r2SCAN ΔSCF on r2SCAN+rVV10 geometries gives a surface Ta atom (bonded to 3 N, and to F of the adsorbate; 0.1 Å above the adsorbate-free surface's top heavy atom; one of 5 alike) beside reacted MoF6 (split into F4Mo (on Ta) and 2 × F (on Ta)) on bare θ-TaN(0001), ending in Ta (at a coverage of 1.12/nm²) (remark: its lab check passed, but had no case like this; the surface is metastable, as it has a lower form; other products may be lower) a ΔBE(Ta 4f7/2) vs. the substrate peak of -0.44 eV, a Ta 4f7/2 initial-state shift vs. the substrate line of -0.04 eV and a final-state component of the Ta 4f7/2 CLS (referenced to the substrate line) of -0.40 eV.

ωB97M-V//ωB97X-D3(BJ) predicts that the gas-phase dissociation Sc(OH)(OiPr)2⁺ → Sc(OH)(OiPr)⁺ + OiPr (remark: not checked against measurements) has a dissociation energy (T = 0 K) of 1.94 eV.